DFT results

| Crystal | Case | Theory | Remark | Preferred charge state for a Fermi level at the valence band top of amorphous InGaZnO<sub>4</sub> [e] | Stable defect charge for the Fermi level at the bottom of the conduction band of amorphous InGaZnO<sub>4</sub> [e] |
|---|---|---|---|---|---|
| interstitial Ga near the interface of amorphous SiO<sub>2</sub> on amorphous InGaZnO<sub>4</sub> (model 2) | 2.3 Å from interface 2 in a-SiO<sub>2</sub>, bonded to 4 O for q = +3 and to 1 O for q = +1 | r2SCAN | one site in one model; shallow levels aren't counted; its depth differs with its charge | 3 | 1 |